First-principles data

Compound; Space group; System; Theory; Remark; Result
MgBiAsIBr; R3m, no. 160; -; HSE06+D3; -; calculated bandgap 1.46 eV
LiCuHgSiS4; I-4; -; HSE06; -; calculated bandgap 2.18 eV
Lu4Ca5Ge10 (010); Cmmm, no. 65; -; r2SCAN; -; surface energy γ 0.52 J/m^2
ZnBeGe2As4 (103); I-4, no. 82; -; r2SCAN; may be polar; surface energy γ 0.89 J/m^2
GeSiB5; P21/c, no. 14; -; r2SCAN; -; "shear modulus of elasticity 144 GPa; tensile modulus 334 GPa"
Th5NaCsSb6; R3m, no. 160; -; r²SCAN+rVV10; -; "density 7.53 g/cm^3; atomisation energy per atom 4.82 eV/atom; N(EF) 0.59 per eV per atom"
Eu6TeO12; R-3, no. 148; -; r2SCAN; -; "largest atomic magnetic moment 5.95 μB; saturation magnetization 1.53 T; energy gain of the FM state over the most stable alternative spin configuration 7 meV per magnetic atom"
Pd3CaN (211); Pm-3m, no. 221; -; r2SCAN; -; surface energy γ 1.13 J/m^2
ordered In0.2Ga0.8Sb; Imm2, no. 44; -; HSE06; -; net spin moment 0.00 μ_B/atom
SnCsTe2; P4/nmm, no. 129; -; r²SCAN+rVV10; -; volume per atom 37.2 Å3/atom
Tc2Mg5N8; Pm, no. 6; compare: mixture; PBEsol; -; PBEsol band gap 1.86 eV
Y2NaS3 (0001); P63/mmc, no. 194; -; r2SCAN; -; surface energy γ 0.58 J/m^2